Simulation summary

With PET-MAD-S 1.6 (machine-learned potential), we obtain for MgCdHg2Te4 (#25) a minimum optical phonon frequency ω_min at the Γ point (imaginary modes negative) of 18.08 1/cm.
With DFT-LDA, we obtain for InB2P3 (#42) a ΔEf of 0.2 eV/atom.
With GGA-PBE, we obtain for ordered Mg0.5Zn0.5O (#156) (-0.5% [1-100] uniaxial strain) a lattice parameter a of 3.289 angstrom, a unit-cell parameter c of 5.216 angstrom, a crystallographic density Dx of 4.121 g/cm³, a mean nearest-neighbor separation of 1.994 angstrom, a minimum first-shell coordination distance d_min of Zn of 2.007 angstrom and a longest Zn bond length in the first coordination shell of 2.009 angstrom.
With rev-vdW-DF2, we obtain for Sc3AlB2N6 (#8) a cell volume per atom of 12 Å³/atom.